Calculations on cuprite copper(I) oxide (+1.6% (110) biaxial strain) with GGA-PBE yield a lowest optical-branch frequency at the BZ center (negative for an imaginary mode) of 68.16 cm-1. Calculations on TiWC in P3m1 with GGA-PBEsol (remark: without LO-TO splitting) yield a highest phonon wavenumber at q = 0 (without LO–TO splitting) of 689 cm-1.